## tetraberyllium boride (Be₄B) in I4/m, tetragonal
r²SCAN results
E_f: 0.32 eV atom⁻¹
experiment: Be4B (P4/nmm): formation enthalpy -18.8 kcal/mol (298 K)